Simulation summary

triclinic PbMg₅Ge₆O₁₈ (P1), close pair by r2SCAN (remark: doubtful: the reference from which the result counts may be unsound) => pair interaction energy (negative = attractive) -1.239 eV